Calculated properties

pseudomorphic Re on Ta(110) was studied in r2SCAN+rVV10, where its lower principal misfit strain (positive if stretched) (against its own hcp (0001)) equals -2.2 %, its higher principal misfit strain (positive if stretched) (against its own hcp (0001)) equals 19.7 % and its ε_xx = ε_yy relative to bcc (110) at equal atomic volume (positive = tension) equals 7.0 %.